Simulation summary

Ge3 In1 La9 S21 in R3, no. 146 | DFT-r2SCAN | electron density of states mass 1.8 m_e | effective density of conduction states at 300 K 6e+19 per cm³ | distance to the next conduction band 0.09 eV | hole mass 5.3 m_e | hole density of states mass 6.0 m_e | effective density of valence states at 300 K 3.7e+20 per cm³
F1 Na1 Nb2 O6 Sr1 in I-4m2, no. 119 | DFT-r2SCAN | electron density of states mass 1.6 m_e | effective density of conduction states at 300 K 4.9e+19 per cm³ | distance to the next conduction band 0.02 eV | hole mass 1.5 m_e | hole density of states mass 2.7 m_e | effective density of valence states at 300 K 1.1e+20 per cm³